Mg$_{3}$LaZr$_{2}$ (#123); r²SCAN; a-axis lattice constant 3.251 Å; cell parameter along the c axis 13.93 Å; density 4.448 g/cm³; average distance from each atom to its closest neighbor 3.161 Å
Cu$_{2}$CdSiSe$_{2}$Te$_{2}$ (#5), -3% [001] uniaxial strain; HSE; a-axis lattice constant 12.84 Å; unit-cell edge length b 6.029 Å; cell parameter along the c axis 5.767 Å; density 5.614 g/cm³; average distance from each atom to its closest neighbor 2.441 Å; shortest center-to-vertex distance in the Te coordination polyhedron 2.522 Å
C$_{4}$H$_{20}$B$_{4}$Cl$_{2}$N$_{2}$O$_{6}$ (#2), at 1 gigapascals; HSE06+D3; a-axis lattice constant 5.043 Å; unit-cell edge length b 8.538 Å; cell parameter along the c axis 8.921 Å; density 1.516 g/cm³; average distance from each atom to its closest neighbor 1.150 Å; shortest center-to-vertex distance in the Cl coordination polyhedron 2.049 Å
CdZnS$_{2}$ (#156); r²SCAN; a-axis lattice constant 3.968 Å; cell parameter along the c axis 26.35 Å; density 4.473 g/cm³; average distance from each atom to its closest neighbor 2.397 Å
Nb$_{6}$Ni$_{7}$ (#166); r²SCAN; a-axis lattice constant 4.845 Å; cell parameter along the c axis 26.23 Å; density 9.046 g/cm³; average distance from each atom to its closest neighbor 2.527 Å
Ba$_{2}$FePtN (#123), at 4 gigapascals; r²SCAN; a-axis lattice constant 5.568 Å; cell parameter along the c axis 3.628 Å; density 7.967 g/cm³; average distance from each atom to its closest neighbor 2.504 Å; average distance from the Fe site to its 2 nearest neighbors 1.814 Å
Fe$_{3}$CoPtNi$_{7}$ (#25); r²SCAN; a-axis lattice constant 3.565 Å; unit-cell edge length b 3.607 Å; cell parameter along the c axis 10.59 Å; density 10.15 g/cm³; average distance from each atom to its closest neighbor 2.479 Å
BaSr3Pt4Te4 (C2/m), -0.5% uniaxial strain along [010]; r²SCAN; a-axis lattice constant 19.43 Å; unit-cell edge length b 4.598 Å; cell parameter along the c axis 8.025 Å; density 8.598 g/cm³; average distance from each atom to its closest neighbor 2.917 Å; shortest center-to-vertex distance in the Ba coordination polyhedron 3.497 Å